First-principles data

We ran r2SCAN+rVV10 on an O atom (in C5O5W; bonded to C; O-C 1.17 Å; one of 2 alike) of the adsorbed product of the step W(CO)6 → W(CO)5* + CO* on clean Ir(111) surface (adsorbed at a surface density of 0.98 × 10¹⁴ per cm²) (remark: the product may have lower forms) and found that its vertical position with respect to the top non-H surface atom prior to adsorption is 2.9 angstrom. We ran r2SCAN+rVV10 on a C atom (bonded to N and 3 C; C-N 1.44 Å, C-C 1.54 Å) of intact adsorbed W(NtBu)2(NMe2)2 on bare C54-phase TiSi2(001) (adsorbed at a surface density of 0.64 × 10¹⁴ per cm²) (remark: the thin slab distorts; the surface is metastable, as it has a lower form; partly dissociated, with a bond stretched by over 18%; a bond of the surface opens) and found that its vertical position with respect to the top non-H surface atom prior to adsorption is 3.7 angstrom. When an F atom (bonded to Mo; F-Mo 1.86 Å) of intact adsorbed MoF6 on clean (010) surface of β-Ga2O3 (adsorbed at a surface density of 0.73 × 10¹⁴ per cm²) is calculated with r2SCAN+rVV10 (remark: the surface is metastable, as it has a lower form; partly dissociated, with a bond stretched by over 18%; at best metastable, as a reacted form is lower; a bond of the surface opens), the vertical position with respect to the top non-H surface atom prior to adsorption is 3.4 angstrom.